| Formula | Symmetry | Case | Functional | Mn local moment for q = 0 (PAW sphere) [μB] | Mn local moment for q = -1 (PAW sphere) [μB] |
|---|---|---|---|---|---|
| ScAl7N8 | Cm | Mn on Sc's site, an ordered alloy | DFT-r2SCAN | 3.53 | 4.25 |